DFT results

1. S (P2_1/c, #14), +1% equibiaxial strain in (010): rev-vdW-DF2 strain energy 0.037 meV/atom, mean biaxial stress (tension positive) 0.178 GPa
2. TlFeSe2 (thallium iron selenide) (C2/m, #12), uniaxial strain ε = -1% along [010]: HSE03 (remark: not the ground state; doubtful) strain energy 0.687 meV/atom, tension-positive uniaxial stress -0.787 GPa
3. Sc4P3S (Cmmm, #65), -1.6% equibiaxial strain in (100): SevenNet-0 (machine-learned potential) strain energy 4.683 meV/atom, mean biaxial stress (tension positive) -2.544 GPa
4. C (R-3m), +1% uniaxial strain along [0001]: vdW-DF3-opt1 strain energy -0.048 meV/atom, tension-positive uniaxial stress 0.408 GPa
5. MgSiO3 post-perovskite, +2.4% strain along the [100] axis, no transverse cell relaxation: r²SCAN+D3(BJ) strain energy 8.426 meV/atom, tension-positive uniaxial stress 14.27 GPa
6. Hg4ZnSe2Te3 (R3m, #160), applied [0001]–[1-100] shear of +4.5%: BEEF-vdW strain energy 2.314 meV/atom, shear stress τ 0.470 GPa
7. triple perovskite Ba3CoNb2O9, applied [0001]–[11-20] shear of +4.5%: PET-OMat-S (machine-learned potential) strain energy 4.735 meV/atom, shear stress τ 2.409 GPa
8. Cd5Hg3S8 (cadmium mercury sulfide) (P3m1, #156), under biaxial strain of +1.6% in the (11-20) plane, other dimensions fixed: PBEsol strain energy 4.643 meV/atom, mean biaxial stress (tension positive) 2.011 GPa
9. K4Ta3NbO12 (Im-3m), -2% biaxial strain in the (111) plane: MACE-MPA-0 (machine-learned potential) strain energy 10.70 meV/atom, mean biaxial stress (tension positive) -6.616 GPa
10. In3Ga4P3Sb4 (R3m, #160), uniaxial strain ε = +0.75% along [0001]: PET-MAD-S 1.6 (machine-learned potential) strain energy 0.474 meV/atom, tension-positive uniaxial stress 0.734 GPa
11. rutile-type RuO2, applied [110]–[001] shear of +1.5%: GFN1-xTB (tight binding) strain energy 0.552 meV/atom, shear stress τ 1.091 GPa
12. ZrPt7 intermetallic (Fm-3m, #225), uniaxial strain ε = -1.5% along [111]: MACE-MPA-0 (machine-learned potential) strain energy 2.723 meV/atom, tension-positive uniaxial stress -3.570 GPa
13. ε-FeSi (P2_13, #198), -3% equibiaxial strain in (110): N12 strain energy 31.80 meV/atom, mean biaxial stress (tension positive) -15.93 GPa
14. Si (Ia-3, #206), +3.6% strain along the [001] axis, no transverse cell relaxation: PET-MAD-S 1.6 (machine-learned potential) strain energy 12.25 meV/atom, tension-positive uniaxial stress 5.855 GPa
15. CrPt2In intermetallic (P4/mmm, #123), -1.2% equibiaxial strain in (001): MACE-MPA-0 (machine-learned potential) strain energy 2.451 meV/atom, mean biaxial stress (tension positive) -2.076 GPa
16. U4Te3O4 (I4/mmm, #139), +4.5% strain along the [001] axis, no transverse cell relaxation: MACE-MPA-0 (machine-learned potential) strain energy 5.959 meV/atom, tension-positive uniaxial stress -0.891 GPa
17. In3B2As5 (Imm2, #44), -1.5% equibiaxial strain in (100): PBEsol strain energy 5.390 meV/atom, mean biaxial stress (tension positive) -2.672 GPa
18. Cs2InBiBr6 (cesium indium bismuth bromide) (Fm-3m, #225), +1% equibiaxial strain in (001): PET-OMat-S (machine-learned potential) strain energy 0.872 meV/atom, mean biaxial stress (tension positive) 0.313 GPa
19. Pb4SnSe2Te3 (R-3m, #166), +1.5% equibiaxial strain in (0001): GFN1-xTB (tight binding) strain energy 2.996 meV/atom, mean biaxial stress (tension positive) 1.147 GPa
20. SrZnBiF (strontium zinc bismuth fluoride) (P4/nmm, #129), +1.5% equibiaxial strain in (001): Hartree-Fock strain energy 3.673 meV/atom, mean biaxial stress (tension positive) 1.426 GPa
21. CrCo3S4 (P-43m), -1% biaxial strain in the (001) plane: PET-OMat-S (machine-learned potential) strain energy 1.376 meV/atom, mean biaxial stress (tension positive) -1.349 GPa
22. Sn4Ge4SeSTe6 (Pm, #6), -1% equibiaxial strain in (001): PBEsol strain energy 1.519 meV/atom, mean biaxial stress (tension positive) -0.844 GPa
23. MgCdGe (F-43m), +0.75% uniaxial strain along [111]: MS0 strain energy 0.145 meV/atom, tension-positive uniaxial stress 0.432 GPa
24. ZrTe5 (zirconium telluride) (Cmcm, #63), under biaxial strain of -3% in the (001) plane, other dimensions fixed: r²SCAN+D3(BJ) strain energy 13.05 meV/atom, mean biaxial stress (tension positive) -2.191 GPa
25. SrSb4O6Br2 (I4/mmm, #139), -1.5% equibiaxial strain in (001): r²SCAN+D3(BJ)-ATM strain energy 5.033 meV/atom, mean biaxial stress (tension positive) -3.028 GPa
26. Hf2Pt2S3Se5 (P3m1), +2% uniaxial strain along [1-100]: rev-vdW-DF2 strain energy 3.276 meV/atom, tension-positive uniaxial stress 2.403 GPa
27. Ba3Mg2Cu2Bi4 intermetallic (P-3m1, #164), -2% equibiaxial strain in (0001): vdW-DF2 strain energy 6.985 meV/atom, mean biaxial stress (tension positive) -1.572 GPa
28. Ga6PAs5 (Cm, #8), -3% equibiaxial strain in (010): PET-OMat-S (machine-learned potential) strain energy 17.89 meV/atom, mean biaxial stress (tension positive) -4.232 GPa
29. La2O3 (lanthanum oxide) (Pnma, #62), +0.5% equibiaxial strain in (100): PET-OMat-S+D3(BJ) (machine-learned potential) strain energy 0.428 meV/atom, mean biaxial stress (tension positive) 0.878 GPa
30. ZnV2O6 (C2), -1% uniaxial strain along [100]: PET-OMat-S (machine-learned potential) strain energy 0.268 meV/atom, tension-positive uniaxial stress -0.464 GPa
31. PbGeSi4N8 (I-4, #82), applied [100]–[001] shear of +4.5%: r2SCAN strain energy 10.56 meV/atom, shear stress τ 6.906 GPa
32. W3TaB4 (tungsten tantalum boride) (Amm2, #38), +3% equibiaxial strain in (100): PET-MAD-S 1.6 (machine-learned potential) strain energy 27.95 meV/atom, mean biaxial stress (tension positive) 13.79 GPa